1. iridium [No. 225], N adatom on the (111) surface, N in a mid-terrace fcc site on unreconstructed vicinal (332), coordinated to 3 terrace Ir, close-packed B-type steps (triangular microfacet), terrace width 12.5 Å, one N per 8.1 Å of step: GGA-PBEsol (remark: not checked against measurements; on a coarse k-mesh; may be a saddle) energy above its best site in the terrace's middle 0.16 eV
2. elemental rhodium [No. 225], F adatom on the (111) surface, F adsorption midway between close-packed steps (type B, triangular microfacet), 1-fold coordinated by terrace Rh, F–F spacing 8.0 Å in the step direction, unreconstructed vicinal (332) with 12.3 Å terraces: GGA-PBEsol (remark: not checked against measurements; on a coarse k-mesh; may be a saddle) energy above its best site in the terrace's middle 0.17 eV